Calculations on In-site Mn at the 90° P-core Shockley partial in InP (F$\bar{4}$3m) (Burgers vector 1/6⟨112⟩, line along ⟨110⟩, glide plane (111), core structure: glide set, with the double-period reconstruction, one defect per 16.7 Å of line) with r2SCAN yield a shortest interatomic distance to Mn at the core in charge state -1 of 2.47 angstrom, a Löwdin Q(Mn), core site, charge state -1 of 1.09 e, a Hirshfeld-projected atomic moment of manganese at the dislocation core for defect charge -1 of 4.41 μB, a lowest-energy site to core center distance (q = -1) of 1.1 angstrom and an excess Voronoi cell volume in the defect-free core at its preferred segregation site (charge state -1) of 4.4 %.

Calculations on Mn_Si at a 60-degree perfect dislocation in Si (Fd$\bar{3}$m) (Burgers vector 1/2⟨110⟩, line along ⟨110⟩, glide plane (111), core structure: glide set, with a 5/7 ring and its core atoms paired along the line, one defect per 15.4 Å of line) with r2SCAN yield a shortest interatomic distance to Mn at the core in charge state 0 of 2.37 angstrom, a Löwdin Q(Mn), core site, charge state 0 of 0.83 e, a Hirshfeld-projected atomic moment of manganese at the dislocation core for defect charge 0 of 3.39 μB, a lowest-energy site to core center distance (q = 0) of 2.5 angstrom and an excess Voronoi cell volume in the defect-free core at its preferred segregation site (charge state 0) of -0.3 %.